First-principles data

the gas-phase ion-pair formation e⁻ + Os(OH)3 → Os(OH)2⁺ + OH⁻ + e⁻
functional: r2SCAN-D4//ωB97X-D3(BJ)
remark: not checked against measurements; includes a large, rough spin-orbit shift; a ground state's spin is unsure
thermochemical threshold E<sub>th</sub>(0 K): 10.00 eV

free-standing (001) slab of tetragonal (P42/nmc) HfO<sub>2</sub> with 6 cation layers, Miller indices referred to a 3.6 × 3.6 × 5.2 Å cell, NH substituted for O, 1 per 25 Å² surface cell on each side
functional: one-shot HSE06 on r2SCAN+rVV10 orbitals and geometries
remark: this method missed its lab check; it may have no barrier to the lower form; sensitive to the arrangement of H; only metastable; the k-mesh can miss a band edge
mean bulk-based ionization potential (IP) of the top and bottom surfaces: 8.00 eV

HfO<sub>2</sub>:Ca (Pca2₁, 6.25% cation-site substitution, 3.12% of O sites vacant for charge balance), (111) film, -2% biaxial strain, one Hf<sub>30</sub>Ca<sub>2</sub>O<sub>62</sub> SQS
functional: DFT-PBEsol
remark: not checked against measurements
one third of the trace of the static dielectric tensor at fixed strain: 21.2
κ along the surface normal of the film (static, fixed strain): 23.2
mean electronic dielectric constant: 5.01
static k value along the long a-axis at fixed strain: 19.0
strain-clamped static dielectric constant ε<sub>bb</sub>: 21.7
static dielectric constant along the polar c axis at fixed strain: 22.8

the reaction IrO(Cp)* → Ir(Cp)* + O* on Ir(211)
functional: r2SCAN+rVV10//rev-vdW-DF2
remark: this method puts whole depositions too far uphill
ΔE of reaction with adsorbates at infinite separation: -0.88 eV

clean (110) facet of W, reaction Hf(OtBu)4 → Hf(OtBu)3* + OtBu* (Hf(OtBu)4 = tetrakis(tert-butoxo)hafnium) at a full inhibitor layer of butanethiol (bound by BuSH → C4H9* + S* + ½ H2; 2.7 per nm²), less one molecule per cell,, slab cell with a surface area of 1.48 nm²
functional: optB88-vdW//r2SCAN+rVV10
remark: not checked against measurements; from a constrained structure, not a true saddle; the inhibitors move aside, over an unknown barrier
E<sub>TS</sub> relative to the separated reactants: -0.12 eV
E<sub>TS</sub> − E<sub>IS</sub>, with the adsorbed state as initial state (IS): 1.42 eV
change in transition-state energy on inhibition, inhibited minus uninhibited, most favourable site on each surface: 2.30 eV

(001) face of silicon (2×1 structure, rest of the surface covered with H), band of the umbrella of GeH3 bonded to Ge (one mode per cell) at the reacting site after the step GeH4(g) → GeH3* + H* (at the two atoms of one dimer (bare Si and bare Ge)), A<sub>cell</sub> = 2.4 nm²
functional: r2SCAN+rVV10
remark: the product may have lower forms
harmonic frequency: 772 cm^-1
harmonic freq. (deuterated, H → D): 554 cm^-1

gas-phase ion-pair formation e⁻ + RuCpCl → RuCl⁺ + Cp⁻ + e⁻
functional: r2SCAN-D4//ωB97X-D3(BJ)
remark: not checked against measurements
thermochemical threshold E<sub>th</sub>(0 K): 10.81 eV

α-quartz SiO2(0001) with 9.7 geminal silanols per nm², N atom (in C12H31N4W; bonded to 2 C and W) of reacted W(NtBu)2(NMe2)2 (turned into C12H31N4W (with H from the slab, on O)), coverage 0.70 per nm²
functional: HSE06 ΔSCF on r2SCAN+rVV10 geometries
remark: its lab check passed, but had no case like this; other products may be lower
N 1s binding energy (referenced to the vacuum level of the adsorbate-free surface, calibrated to one measured line): 402.96 eV

BTa (space group Cmcm)
functional: LAK
remark: not checked against measurements
total Fermi surface area, summed over both spins: 20.8 Å⁻²
average Fermi velocity: 7.96 ×10⁵ m/s
g(E<sub>F</sub>), electronic density of states per atom at the Fermi level: 0.194 states/(eV atom)

amorphous InGaZnO4 of low density (5.24 g/cm³), O atom (bonded to 1 In, 1 Ga and 1 Zn; 3.97 Å from the defect) at interstitial H (charge -1; as a hydroxyl; nearest metals Zn at 2.5 Å, In at 2.7 Å, Zn at 2.7 Å, Ga at 3.0 Å and Zn at 3.2 Å)
functional: LAK on r2SCAN geometries
remark: such values missed their lab check; a learned potential made the glass; metals trap two of the electrons, and in HSE06 such forms are almost never as stable as charge +1; includes a lasting rearrangement of the glass; the sign means little, as η is near 1
¹⁷O QCC (C_Q): -4.04 MHz

TiO<sub>2</sub> anatase, (001) film clamped to the lattice of SrRuO3, space group P41212, the ideal anatase cell's axes a ≤ b
functional: DFT (LDA)
remark: the same calculation in r2SCAN+rVV10 missed its lab check; r2SCAN+rVV10 missed a lab check of how strain shifts anatase's soft mode
soft-mode frequency along the a axis: 182 cm^-1
wavenumber of the soft transverse optical phonon polarised along b: 182 cm^-1
frequency of the c-polarised soft phonon: 117 cm^-1
soft-mode dielectric strength normalised to the sum over all polar phonons (E ∥ a): 0.92
b-axis soft-mode contribution normalized to the b-axis ionic dielectric constant: 0.92
soft-mode share of the c-axis lattice permittivity: 0.33

surface step CH<sub>2</sub>CH* + O* → C<sub>2</sub>H<sub>2</sub>* + OH* on the (10-15) face of ruthenium
functional: harmonic transition-state theory on rev-vdW-DF2
remark: this method missed its lab check on barriers
base-10 logarithm of the per-site forward rate constant in s⁻¹ at 200 °C and unit coverages: -0.7
base-10 logarithm of the per-site forward rate constant in s⁻¹ at 300 °C and unit coverages: 1.7
base-10 logarithm of the per-site forward rate constant in s⁻¹ at 400 °C and unit coverages: 3.5
lg(k<sub>rev</sub>/s⁻¹) at 300 °C, site-normalised, unit coverages: -0.4

interstitial O in amorphous In-Ga-Zn oxide (In:Ga:Zn = 2:1:1), at a site where it rests at charge 0 as a peroxide ion, with O bonded to Ga at 1.87 Å, In at 2.22 Å, and O bonded to Zn at 2.12 Å, In at 2.13 Å, In at 2.50 Å
functional: DFT-HSE06
remark: a learned potential made the glass; not checked against measurements, and a related check on crystals missed; a single hole may be bound too weakly; one site in one model; includes a lasting rearrangement of the glass
U_eff: -0.62 eV

RhCl<sub>2</sub>* → RhCl* + Cl* on Rh(111) precovered with 15.9 Si/nm², lateral cell area: 1.01 nm²
functional: RPBE//rev-vdW-DF2
remark: this method puts whole depositions too far uphill; a bond is so stretched that an adsorbate may be little more than its pieces
ΔE of reaction with adsorbates at infinite separation: -0.06 eV

dicobalt hexacarbonyl tert-butylacetylene adsorbed on Mo(110), with half a layer of O in threefold hollows (2×1), coverage 0.55 per nm², reacted: 1 of its O on 2 Mo, 1 of its Co on 2 Mo, rearranged, and in the adsorbate 1 Co-C bond opened and 1 C-C and 1 Co-C bonds formed
functional: r2SCAN+rVV10
remark: not checked against measurements; other products may be lower
reactive adsorption energy E<sub>ads</sub> vs. gas-phase adsorbate (more negative = stronger binding): -1.81 eV

In-site-doped InAs (F-43m) with 5.6×10²⁰ Sn atoms per cm³ (3.12% of that sublattice), ordered doping with neutral centers, lattice parameters constrained to undoped r2SCAN+rVV10 values, excluding spin-orbit coupling
functional: DFT-r2SCAN
remark: not checked against measurements
number of conduction-band electrons per donor: 1

bare WC(0001), ending in W, etch step XeF2(g) → F (on 1 W) + XeF (on 3 W) (XeF2 breaking its Xe-F bond), 0.88 nm² cell
functional: r2SCAN+rVV10
remark: not checked against measurements
product energy with respect to the separated reactants: -3.18 eV

non-crystalline In–Ga–Zn oxide with [In]:[Ga]:[Zn] = 1:1:4, O atom (bonded to 4 Zn; 3.55 Å from the defect) at an O vacancy holding two H (charge +2; as one H on metal and a hydroxyl; the missing O was bonded to 4 Zn; nearest metals Zn at 2.0 Å, Zn at 2.3 Å, Zn at 2.3 Å, Zn at 2.3 Å and Zn at 3.5 Å)
functional: DFT-r2SCAN
remark: not checked against measurements; a learned potential made the glass; without the cell's charged background, about 0.2 eV higher per unit of positive charge; with the core hole its sign may differ
initial-state ΔBE(O 1s) vs. the O mean in the defect-free film: 0.20 eV
initial-state chemical shift of the O 1s XPS binding energy from the same atom's defect-free value: 0.16 eV

Ir3Ge7 (space group Im-3m), r2SCAN structure
functional: r2SCAN + Boltzmann transport with a constant mean free path
remark: not checked against measurements
[ρ(B) − ρ(0)]/ρ(0) (orbital, B ⊥ J, mean of three axes, Bλ = 100 T nm): 4.2 %
[ρ(B) − ρ(0)]/ρ(0) (orbital, B ⊥ J, mean of three axes, Bλ = 1000 T nm): 190 %
ordinary (orbital) longitudinal magnetoresistance averaged over three axes at a field–mean-free-path product of 100 T nm: 0.82 %
ordinary (orbital) longitudinal magnetoresistance averaged over three axes at a field–mean-free-path product of 1000 T nm: 4.1 %

homogeneous gas reaction in which SiCl<sub>4</sub> and AlH<sub>3</sub> swap ligands to yield SiHCl<sub>3</sub> and AlH<sub>2</sub>Cl
functional: CCSD(T)//ωB97X-D3(BJ)
remark: not checked against measurements
enthalpy of reaction at 298 K: -79.2 kJ/mol

an O vacancy near the interface of amorphous HfO2 on monolayer MoS2, 6.1 Å into the amorphous HfO2 from interface 1, total charge +1, reaction: H in the O vacancy → the vacancy + H on a nearby anion
functional: r2SCAN+rVV10
remark: one path at one site in one model; not checked against measurements
activation energy of the forward reaction: 2.76 eV

isolated neutral Cl–Au atom pair, lowest state found, E(AB) − E(A) − E(B)
functional: scalar-relativistic MP2
remark: not checked against measurements
pair interaction energy at an interatomic distance of 0.45 Å: 2586.7 eV
pair interaction energy at an interatomic distance of 0.5 Å: 1873.5 eV
pair interaction energy at an interatomic distance of 0.6 Å: 1050.5 eV
pair interaction energy at an interatomic distance of 0.8 Å: 373.2 eV
pair interaction energy at an interatomic distance of 0.9 Å: 224.7 eV
pair interaction energy at an interatomic distance of 1 Å: 137.7 eV

gas-phase abstraction Al(CH3CH(CH3)O)(CH3)2 + CH3 → Al(CH3CH(CH2)O)(CH3)2 + CH4
functional: r2SCAN-D4//ωB97X-D3(BJ)
enthalpy of reaction at 298 K: -11.4 kJ/mol

BN (space group F-43m), Mg-on-B substitution (Mg<sub>B</sub>)
functional: DD-RSH-CAM
shortest Mg–N bond length, q = +1: 1.83 Å
distance of the Mg atom from the lattice site, charge +1: 0.04 Å
shortest Mg–N bond length, q = 0: 1.81 Å
distance of the Mg atom from the lattice site, charge 0: 0.02 Å
shortest Mg–N bond length, q = -1: 1.81 Å
distance of the Mg atom from the lattice site, charge -1: 0.00 Å

the gas-phase reaction Mo(NtBu)2(StBu)2 + SiH4 → Mo(NtBu)2H(StBu) + SiH3(StBu)
functional: PBE0-D3(BJ)
remark: not checked against measurements
reaction enthalpy at 298 K: 64.3 kJ/mol
entropy of reaction at 298 K and 1 bar: 61 J/(mol K)

Ta,N-codoped polar orthorhombic HfO<sub>2</sub> (Pca2₁) with Ta on 6.25% of cation sites and N on 3.12% of anion sites, stress-free, one Hf<sub>30</sub>Ta<sub>2</sub>O<sub>62</sub>N<sub>2</sub> SQS, monodomain, 1 = long axis, 3 = polarization direction with fluorite as the nonpolar reference
functional: DFT-r2SCAN
remark: not checked against measurements
33 component of the piezoelectric stress tensor e: -1.26 C/m²
31 component of the piezoelectric stress tensor e: -2.16 C/m²
32 component of the piezoelectric stress tensor e: -1.60 C/m²
15 component of the piezoelectric stress tensor e: -0.38 C/m²
24 component of the piezoelectric stress tensor e: 0.69 C/m²

reactant complex of the gas-phase oxidative addition Ru(tmm)(CO)2 + SiH2Cl2 → Ru(SiH2Cl)(tmm)Cl(CO)2, singlet; tmm: trimethylenemethane
functional: ωB97X-D3(BJ)
ΔS(298 K, 1 bar) relative to separated reactants: -179.3 J/(mol K)
length of the additional Ru-H bond between the two reactants: 1.65 Å
Mayer bond index of the additional Ru–H bond joining the two reactants: 0.50
length of the additional C-Si bond between the two reactants: 2.85 Å
Mayer bond index of the additional C–Si bond joining the two reactants: 0.15
Hirshfeld partial charge summed over the first reactant's atoms: 0.19 e

gaseous Zr(MeCp)2(OMe), name: methoxobis(methylcyclopentadienyl)zirconium
functional: B2GP-PLYP-D3(BJ)//ωB97X-D3(BJ)
remark: not checked against measurements; more diffuse functions might bind the anion more
electron affinity E(optimized neutral) − E(optimized anion): 0.17 eV
VDE of the anion: 0.26 eV

gaseous SbFCl⁻, singlet, anion of: chlorofluoroantimony
functional: ωB97M-V//ωB97X-D3(BJ)
remark: a ground state's spin is unsure
ΔE<sub>elec</sub>(triplet − singlet): 0.14 eV

oxidation of the Si–Si bond in the silicon cluster model SiH<sub>2</sub>F–SiH<sub>3</sub> by aqueous peracetic acid, microsolvated by 3 additional H2O, c(etchant) = 1 mol/L, oxidation in multiple steps
functional: ωB97M-V/SMD//B3LYP-D4
remark: this method missed its lab check
electronic energy of the pre-reaction complex with respect to the separated reactants: -29.6 kJ/mol
electronic energy of TS1 (Si–O bond formation and 2 H transfers) relative to the separated reactants: -10.8 kJ/mol
electronic energy of the adduct intermediate relative to the separated reactants: -15.4 kJ/mol
electronic energy of the second transition state relative to the separated reactants (Si-O forms, Si-Si breaks, O-O breaks and 2 H transfers): 23.7 kJ/mol
product complex (PC) electronic energy relative to infinitely separated reactants: -576.6 kJ/mol

ZB Al<sub>0.75</sub>Sc<sub>0.25</sub>N containing 4.17% boron (cation basis), fully relaxed Al<sub>34</sub>Sc<sub>12</sub>B<sub>2</sub>N<sub>48</sub> supercell, one special quasi-random structure
functional: DFT-r2SCAN
remark: not checked against measurements
unit-cell dimension a: 4.466 Å

aqueous deprotonation reaction [In(C<sub>3</sub>H<sub>2</sub>O<sub>4</sub>)(H<sub>2</sub>O)<sub>4</sub>]⁺ → [In(C<sub>3</sub>H<sub>2</sub>O<sub>4</sub>)(OH)(H<sub>2</sub>O)<sub>3</sub>] + H⁺, ligand, in any protonation state: malonate
functional: LC-ωPBE-D3(BJ)/SMD//B3LYP-D4 with no outer waters and a literature proton hydration energy
remark: the same calculation in ωB97M-V/SMD missed its lab check; the method's mean absolute error on like measurements is 4.1 log units
−log₁₀ K<sub>a</sub> (T = 25 °C): 2.7